Computed values

Crystal	Case	Method	Remark	Average initial-state Ge 2p BE shift due to the defect for 2 atoms 3.9 Å from its center [eV]	Average initial-state Ge 2p BE shift due to the defect for 4 atoms 4.1 Å from its center [eV]	Defect-induced initial-state O 1s core-level shift for one atom 4.3 Å from the defect center [eV]	Defect-induced initial-state Ge 2p core-level shift for one atom 4.3 Å from the defect center [eV]
GeO<sub>2</sub> on (001) germanium	Ge dangling bond (backed by three Ge) (charge 0; spin moment 1 μB; 1.5 Å into the Ge from the interface; nearest its centre are Ge at 0.0 Å, Ge at 2.4 Å and Ge at 2.4 Å) in a stack	PBEsol on HSE06 geometries	atoms' shifts narrowly missed their lab check; one small model of the interface	-0.01	0.01	-0.02	-0.01